1. WMo2 [Fmmm], (100) surface, 4.7 Å film: PBEsol γ_surf 3.96 J/m²
2. (001)-oriented Al2Ga2SiO8 surface [C2/m], 14.9 Å thick film: MACE-MPA-0 (machine-learned potential) γ_surf 1.38 J/m²
3. (010)-oriented Al2GaPAs2 surface [Imm2], 6.0 Å thick film: PBE γ_surf 0.79 J/m²
4. (010)-oriented SnMgO2 surface [P21/m], 7.1 Å thick film: MACE-MPA-0 (machine-learned potential) γ_surf 0.64 J/m²